Compound	Case	Theory	Remark	BE(F 1s) relative to E$_{vac}$ of the surface prior to adsorption (single-line experimental calibration) [eV]
bare β-Si3N4(0001)	F atom (in F2S; bonded to S; F-S 1.57 Å) of reacted SF6 (split into F2S (on N) and 4 × F (on Si)), coverage 0.67 per nm²	HSE06 ΔSCF on r²SCAN+rVV10 geometries	its lab check passed, but had no case like this; the surface is metastable, as it has a lower form; other products may be lower	692.82